* c-silicon, gallium–carbon defect pair (Ga_Si–C_i), net spin 0 μB at charge +1 and 1 μB at charge 0, in a metastable form at charge 0: HISS (remark: it has rearranged away from the named sites; other motions may carry the capture; one vibration describes it poorly; from an extrapolated curve; such barriers missed their lab check, and real ones can be far lower) Marcus barrier for hole capture in charge state 0 0.25 eV
* wurtzite AlN with Sr on 4.17% of the cation sites and Hf on 4.17% of the cation sites, stress-free, one quasi-random Al44Sr2Hf2N48 cell: r2SCAN+rVV10 (remark: this method missed its lab check) ordinary component of the high-frequency dielectric tensor, E ⊥ c 4.45, electronic contribution-only relative permittivity ε_∞,33, 3 ∥ c 4.64
* acetone adsorbed on Ir(111), with a quarter layer of O in fcc hollows (2×2), coverage 0.98 per nm², intact: vdW-DF2 shortest interfacial O-Ir bond, adsorbate O to substrate Ir 2.27 Å
* bare molybdenum(110), reaction C5H9O* → C4H9* + CO* at a full inhibitor layer of pivalic acid (bound by tBuCOOH → C5H9O* + O* + ½ H2; 2.6 per nm²), 1.54 nm² cell: transition-state theory on rev-vdW-DF2//r2SCAN+rVV10 (remark: r2SCAN+rVV10 missed its lab check on layers' densities and losses; faster ways of decomposing weren't searched; the product can fall back, so it assumes a further step that takes 1 s; the products may lie far above their lowest places) base-10 logarithm of the per-site net rate in s⁻¹ at 150 °C, assuming no competing reactions -19.2, base-10 logarithm of the per-site net rate in s⁻¹ at 250 °C, assuming no competing reactions -15.5, base-10 logarithm of the per-site net rate in s⁻¹ at 350 °C, assuming no competing reactions -13.0, base-10 logarithm of the per-site net rate in s⁻¹ at 450 °C, assuming no competing reactions -11.2
* gaseous Hf(vinyl)(OMe)3, name: trimethoxo(vinyl)hafnium: ωB97M-V//ωB97X-D3(BJ) r_rms (ionized orbital, vertical ionization) 1.6 Å
* wurtzite GaN containing 50 at.% scandium relative to total cations, (0001) film at +1% biaxial strain, one quasi-random Ga24Sc24N48 cell, uniform polarization reversal through the layered hexagonal structure: r2SCAN+rVV10 (remark: this method missed its lab check; real films switch at far lower fields) ideal coercive field from the steepest point of the switching energy profile, forward 12.8 MV/cm, E_c,int from the path's maximum slope, backward direction 12.6 MV/cm
* the reaction Ru(CH2CHCH2)* → Ru(CH2CCH2)* + H* on Ru(0001): harmonic transition-state theory on RPBE//rev-vdW-DF2 log10 of the forward rate constant in s⁻¹ at 200 °C 1.4, log10 of the forward rate constant in s⁻¹ at 300 °C 3.2, log10 of the forward rate constant in s⁻¹ at 400 °C 4.5, log10 k_b (s⁻¹ per site, unit coverages) at 300 °C 7.1
* BH3 on the hydroxylated (-111) facet of monoclinic-phase HfO2 bearing both terminal (2.3 nm⁻²) and bridging (2.3 nm⁻²) OH, coverage 0.76 per nm², intact: RPBE-D3//r2SCAN+rVV10 (remark: not checked against measurements; counts from the monomer, though the vapour can be largely dimers) E_ad (negative values indicate attraction to the surface) -1.72 eV